Calculated properties

Crystal  System  Method  Remark  Result
α-cristobalite SiO2(101) with 4.9 single silanols per nm²  reaction O-H* + SiMe3(NC4H8) → O-SiMe2(NC4H8)* + CH4 (first ligand exchange), 1.63 nm² cell  rev-vdW-DF2//r2SCAN+rVV10  r2SCAN+rVV10 missed its lab check on barriers  transition-state energy relative to the adsorbed state 1.81 eV; saddle-point energy relative to the separated reactants 0.82 eV; Eb,rev referenced to the adsorbed products 2.69 eV
Ge(100)-(2×1), with one H on each dimer atom  reaction BuSH → SBu* + H* (by S-H scission; BuSH = butanethiol), 1.28 nm² cell  r2SCAN+rVV10  this method missed its lab check on barriers  ΔE‡ (from the adsorbed state) 1.34 eV; ETS − E(separated reactants) 0.95 eV
otherwise H-covered Si(001)-2×1  reaction GeCl4(g) → GeCl3* + Cl* (dissociative adsorption) at neighbouring atoms of two dimers in one row (bare Ge and bare Ge), 2.36 nm² cell  HSE06-D3(BJ)//r2SCAN+rVV10  r2SCAN+rVV10 missed its lab check on barriers; a lower path may exist  transition-state energy relative to the adsorbed state 0.23 eV; saddle-point energy relative to the separated reactants -0.29 eV; Ea,rev 2.66 eV; overall activation energy, largest rise from any state to a later one 0.23 eV
(2×1)-reconstructed Si(100) carrying one H on every dimer atom  etch step (*O)(*Si)(*SiH)SiF + HF(g) + H2O(g) → (*O)(*Si)SiF2 + *SiH2 + H2O(g) (HF breaking the Si-Si dimer bond, with H2O as the proton's relay; O inserted in one of its back bonds), A = 1.18 nm² per surface cell  ωB97M-V//r2SCAN+rVV10 with a CCSD(T) cluster correction  r2SCAN+rVV10 missed its lab check on barriers  ΔE‡ relative to the adsorbed state 1.33 eV; transition-state energy vs. reactants at infinite separation 0.52 eV; reverse barrier height referenced to the adsorbed products 2.70 eV